First-principles data

Compound & Space group & Case & Functional & Remark & Result \\
\hline
hydroxylated (0001) slab of wurtzite ZnO (bridging OH: 5.6 nm⁻²) & - & C atom (in C4H12GaN2; bonded to 3 H and N; C-N 1.44 Å; one of 2 alike) of the adsorbed product of the step O-H* + Ga(NMe2)3 → O-Ga(NMe2)2* + HNMe2, surface concentration Γ = 0.92 nm⁻² & HSE06 ΔSCF on r2SCAN+rVV10 geometries & its lab check passed, but had no case like this; the slab has an unscreened polarization field; the slab's own field lowers the top's lines by roughly 0.2 eV against the substrate's; the product may have lower forms & C 1s BE (vs. E$_{vac}$ of the adsorbate-free surface, one-point calibration to experiment) 288.47 eV \\
normal Si-O bond near the interface of a-Al$_2$O$_3$ on a-SiO$_2$ & - & 0.4 Å into the amorphous Al2O3 from interface 1, total charge 0, reaction: Si-O + H2 → Si-H + H-O & r2SCAN+rVV10 & one path at one site in one model; not checked against measurements & energy of reaction (final minus initial state) 0.85 eV \\
reaction Ni(iPr-dad)2* → Ni(iPr-dad)* + iPr-dad* on Ni/Si-terminated NiSi(111) precovered with 0.6 iPr-dad per nm² & - & 1.54 nm² cell, iPr-dad: 1,4-diisopropyl-1,4-diazabutadiene & harmonic transition-state theory on rev-vdW-DF2 & this method missed its lab check on clean surfaces' barriers; the layer rearranges into a higher form than its reference, and a lower one may exist; DFT didn't follow the whole path; may be too fast, as any rise to the separated fragments isn't counted & base-10 logarithm of the forward reaction rate constant in s⁻¹ at 200 °C 8.3; base-10 logarithm of the forward reaction rate constant in s⁻¹ at 300 °C 9.2; base-10 logarithm of the forward reaction rate constant in s⁻¹ at 400 °C 9.8 \\
IrAl (CsCl prototype), Σ3 (111)[1$\bar{1}$0] symmetric tilt grain boundary, Co on Ir site & - & solute concentration at the boundary of 1 atom/0.62 nm² & RPBE & not checked against measurements & min E$_{seg}$ vs. substitutional solute in bulk IrAl (E$_{seg}$ < 0: segregation favored) 0.25 eV \\
reaction Rh(EtCp)(cod)* + O* → Rh(cyclo[CH2CH2CHCHCH2CHCHCH])(EtCp)* + OH* on Rh(111) precovered with 7.6 O per nm² & - & 1.57 nm² cell, cod: 1,5-cyclooctadiene & rev-vdW-DF2 & this method missed its lab check on clean surfaces' barriers; the layer has a lower arrangement that the search missed; the layer rearranges into a higher form than its reference, and a lower one may exist; the search may have missed a lower arrangement of the layer; it binds differently on the clean surface; the clean surface's cell may differ in width & coverage-induced shift of the transition-state energy from its clean-surface value, both relative to the gas phase 0.56 eV \\
amorphous gallium-zinc oxide (1:1 Ga:Zn) & - & O atom (neighbours Ga at 1.83 Å (which has 4 O), Ga at 1.90 Å (4 O), Ga at 1.93 Å (5 O)), quenched structure 7, no defects, broadening of 1 eV, energy axis shifted so the ZnO peak matches experiment & r2SCAN with half a core hole & such values missed their lab check; a learned potential made the glass & O K-edge absorption onset at a cross section of 0.25 Mb 533.11 eV; O K-edge XAS centroid (528–548 eV) 539.19 eV; photon energy of the 1st of 2 absorption maxima at the oxygen K edge 536.5 eV; O K-edge absorption peak energy (2nd of 2 peaks) 542.4 eV \\
GaN & P6$_3$mc, no. 186 & interstitial sodium at an a-type threading edge dislocation (TED), Burgers vector 1/3⟨11-20⟩, line along [0001], glide plane (1-100), core structure: 8 ring, one defect per 10.4 Å of line & r2SCAN & this method missed its lab check in Si; the clean core has a lower form, which was corrected for; the core shifts or is rebuilt, so it depends on the defects' spacing & binding energy to the dislocation in charge state +1 (positive = attractive) 3.81 eV \\
2H-phase MoS$_2$ (P63/mmc) with 4.17% W-for-Mo substitution (dopant concentration 7.7×10²⁰ cm⁻³) & - & layered bulk, neutral dopants in a periodic supercell, undoped r2SCAN+rVV10 lattice parameters, without SOC & HSE06 on r2SCAN+rVV10 geometries & not checked against measurements & separation of the K conduction valley above the conduction band edge in the pristine host 0.001 eV; doping-induced change in the energy of the K electron valley above the conduction band edge 0.009 eV \\
antipolar orthorhombic (Pbca) HfO2 with Y on 6.25% of the cation sites and compensating vacancies on 1.56% of the O sites, with the dopants filling adjacent cation planes in turn, normal to the polar phase's c axis & - & stress-free, Hf30Y2O63 cell & r2SCAN+rVV10 & - & volume per cation 33.23 Å3 \\
half-monolayer (2×1) phase of O in triply coordinated sites on W(110) & - & Cl atom (in Cl3Ti; bonded to Ti, and to W of the surface) of the adsorbed product of the step TiCl4 → TiCl3* + Cl*, surface concentration Γ = 0.88 nm⁻² & r2SCAN ΔSCF on r2SCAN+rVV10 geometries & its lab check passed, but had no case like this; the product may have lower forms & Cl 2p3/2 BE (vs. E$_F$, one-point calibration to experiment) 198.94 eV \\
alpha-Al$_2$O$_3$ & - & molybdenum in an interstitial position (Mo$_\text{i}$), charge +1, spin 1/2, about Ci symmetry, nucleus: Mo with 6 O at 2.12 to 2.14 Å and 2 Al at 2.26 Å, part of the defect and with the most spin & r2SCAN on HSE06 geometries & - & N↑ − N↓ in the atom's Voronoi cell 0.760 electrons \\
gaseous SnCl2(OtBu) & - & name: (tert-butoxo)dichlorotin & G0W0@ωB97X-D3(BJ)//ωB97X-D3(BJ) & not checked against measurements & vertical ionization energy from occupied level 19 (counted from the HOMO, degenerate levels as one) 16.6 eV; vertical ionization energy from occupied level 20 (counted from the HOMO, degenerate levels as one) 18.9 eV; vertical ionization energy from occupied level 21 (counted from the HOMO, degenerate levels as one) 22.8 eV; vertical ionization energy from occupied level 22 (counted from the HOMO, degenerate levels as one) 24.6 eV; vertical ionization energy from occupied level 23 (counted from the HOMO, degenerate levels as one) 25.0 eV; vertical ionization energy from occupied level 24 (counted from the HOMO, degenerate levels as one) 25.0 eV \\
Si & - & carbon–platinum defect pair (C$_\text{Si}$–Pt$_\text{Si}$), lowest-energy configuration for each charge state & r2SCAN & - & relaxation volume of the defect with charge -1, electron chemical potential at the VBM -27.5 Å3; defect relaxation volume in charge state -1 at E$_F$ = E$_{CBM}$ -24.6 Å3; lower bound over defect orientations of the formation energy change per unit tensile biaxial strain in the (001) plane, charge -1, Fermi level at VBM 185 meV/%; (dE_f/dε_∥)_max over orientations, (001) biaxial strain, tension positive, q = -1, E$_F$ = E$_{VBM}$ 262 meV/%; dE_f/dε for uniaxial stress ∥ [110] (ε > 0 in tension, q = -1, E$_F$ = E$_{VBM}$, min. over orientations) 46 meV/%; formation energy change per unit tensile strain under [110] uniaxial stress, highest value over orientations, q = -1, E$_F$ at the valence band maximum 193 meV/% \\
•Si≡O3 defect near the SiO$_2$/Si(110) interface & - & 4.3 Å into the amorphous SiO2 from interface 2, total charge 0, reaction: Si-H + H′2 → Si-H′ + HH′ & r2SCAN + harmonic transition-state theory & one path at one site in one model; only H's modes are counted; no tunnelling; the same calculation in HSE06 missed its lab check & factor by which the forward reaction is faster with hydrogen than with deuterium at 125 °C 1.8; factor by which the forward reaction is faster with hydrogen than with deuterium at 400 °C 1.9; hydrogen-to-deuterium isotope effect on the backward reaction rate at 125 °C 1.7; hydrogen-to-deuterium isotope effect on the backward reaction rate at 400 °C 1.9 \\
calcium- and zirconium-codoped wurtzite AlN, with 8.33% and 8.33% of cation sites occupied, respectively & - & (0001) film, -1% biaxial strain, Al$_{40}$Ca$_4$Zr$_4$N$_{48}$ SQS cell, homogeneous polarization switching via the h-BN-like structure & HSE06 on r2SCAN+rVV10 geometries & - & calculated energy gap (at the transition state) 2.73 eV \\
aqueous-phase ligand exchange [Co(H$_2$O)$_6$]²⁺ + C$_7$H$_5$O$_2$⁻ → [Co(C$_7$H$_5$O$_2$)(H$_2$O)$_5$]⁺ + H$_2$O & - & ligand, in any protonation state: benzoate & ωB97M-V/C-PCM//B3LYP-D4 with no outer waters & the same calculation in ωB97M-V/SMD missed its lab check & log stability constant (log₁₀ K) at 25 °C 11.3 \\
Zn/Sn co-doped zinc-blende GaN (8.33% Zn and 8.33% Sn, as fractions of cation sites) & - & no applied stress, one SQS realization with cell contents Ga$_{40}$Zn$_4$Sn$_4$N$_{48}$ & HSE06 on r2SCAN+rVV10 geometries & not checked against measurements & VBO vs. wurtzite phase, anion-site alignment 0.14 eV; conduction band minimum relative to that of the wurtzite phase, anion-aligned -0.07 eV \\
amorphous In-Zn oxide (In:Zn = 1:2) & - & mean spectrum of 8 random O atoms, defect-free, quenched sample 3, 1 eV broadening, energy scale calibrated to ZnO's measured peak & r2SCAN with a full core hole & such values missed their lab check; a learned potential made the glass & O K-edge absorption onset at a cross section of 0.25 Mb 531.80 eV; O K-edge XAS centroid (528–548 eV) 538.59 eV; photon energy of the 1st of 2 absorption maxima at the oxygen K edge 534.2 eV; O K-edge absorption peak energy (2nd of 2 peaks) 537.4 eV \\
amorphous mixed oxide of indium, gallium and zinc in the atomic proportions 1:3:6 & - & O atom (bonded to 3 Zn; 2.77 Å from the defect) at an O vacancy holding one H (charge -1; as H on metal; the missing O was bonded to 1 Ga and 3 Zn; nearest metals Zn at 1.5 Å, Ga at 1.7 Å, Zn at 2.0 Å, Zn at 2.3 Å and Ga at 3.5 Å) & r2SCAN & not checked against measurements; a learned potential made the glass; metals trap two of the electrons, and in HSE06 such forms are almost never as stable as charge +1; without the cell's charged background, about 0.2 eV higher per unit of positive charge; with the core hole its sign may differ & initial-state O 1s core-level binding energy shift relative to the O average in the defect-free film -0.67 eV; initial-state contribution to the O 1s binding energy shift, referenced to the same atom with no defect present -0.07 eV \\
clean Ir(111) surface & - & band of the C-H stretch of CH bonded to two C, Ir and Ru (one mode per cell) at the reacting site after the step Ru(EtCp)2 → C14H17Ru* + H* (Ru(EtCp)2 dissociates at a C-H bond of an ethyl's CH3), computational cell 1.0 nm² in area & PBEsol & the product may have lower forms & mean bond distance of the stretching bonds 1.169 angstrom \\
breakdown of SiH$_3$SiHSiH$_3$ already adsorbed on Si/Ti-terminated Ti$_5$Si$_3$(0001) into SiH$_3$SiH* and SiH$_3$* & - & - & harmonic transition-state theory on RPBE//rev-vdW-DF2 & the program warned about an electronic state; the barrier may be far too high, as the top wasn't joined to the reactant; no saddle, as the path falls straight to the products & base-10 logarithm of the forward reaction rate constant in s⁻¹ at 200 °C 7.5; base-10 logarithm of the forward reaction rate constant in s⁻¹ at 300 °C 8.4; base-10 logarithm of the forward reaction rate constant in s⁻¹ at 400 °C 9.0; log10 of the reverse rate coefficient in s⁻¹ per surface site at 300 °C, for unit coverages of the reacting species -0.1 \\
tetragonal (P42/nmc) Hf0.5Zr0.5O2 with Be on 3.12% of the cation sites and compensating vacancies on 1.56% of the O sites & - & clamped to the polar phase's (001) plane at 0% biaxial strain, in its own lowest orientation, one quasi-random Zr16Hf15BeO63 cell & HSE06 on r2SCAN+rVV10 geometries & not checked against measurements; the tetragonal cell is distorted, and is tetragonal only on average & HOMO offset relative to the polar Pca2_1 film, with levels aligned at the anions -0.12 eV; conduction-band offset relative to the polar Pca21 film (anion-aligned) 0.13 eV \\
the aqueous oxidation of the Si-As bond of SiH2(OH)-AsH2 (a cluster model of arsenic-doped silicon) by H2O2 with F⁻ & - & 3 further explicit waters, etchant at 1 mol/L, its parts already together, multistep oxidation & LC-ωPBE-D3(BJ)/SMD//B3LYP-D4 & this method missed its lab check & relative Gibbs energy of the pre-reactive complex (25 °C, separated reactants as zero) 11.5 kJ mol⁻¹; Gibbs free energy of the first transition state (Si-F bond formation) relative to the separated reactants at 25 °C 42.9 kJ mol⁻¹; relative free energy ΔG of the adduct IM1 at 25 °C (separated reactants taken as zero) 20.7 kJ mol⁻¹; Gibbs energy of the Si–As cleavage transition state (TS2) at 25 °C measured from the reactants at infinite separation 31.0 kJ mol⁻¹; relative Gibbs energy ΔG of INT2 (bond cleaved, incoming group bound to the central atom, 25 °C, separated reactants as zero) 23.2 kJ mol⁻¹; Gibbs energy of the third transition state relative to the separated reactants (As-O forms, O-O breaks and 2 H transfers, 25 °C) 100.9 kJ/mol \\
interstitial H in amorphous In-Al-Zn oxide (In:Al:Zn = 3:1:2) & - & 154-atom sample no. 5 & r2SCAN & a learned potential made the glass; not checked against measurements & mean energy over all O sites relative to the most stable form found, charge +1 0.89 eV; σ$_E$ over all O sites, q = +1 0.39 eV \\